Calculated properties

Compound	Space group	Method	Remark	ScTe3–ScS3 mixing energy (Cmcm endmembers as reference) [meV per atom]
monoclinic Sc4Te3S9	Cm	LDA	doubtful: it includes the strain energy of another functional's geometry	-31.66
monoclinic Sc2Te5S	Cm	LDA	doubtful: it includes the strain energy of another functional's geometry	44.36
ScTeS2	P21/m	LDA	doubtful: it includes the strain energy of another functional's geometry	-54.26